First-principles data

[r²SCAN] tetragonal Sc3Ga2N5 (scandium gallium nitride) (I-4m2, #119), -3.6% biaxial strain in the (001) plane: volume = 12.8 Å³/atom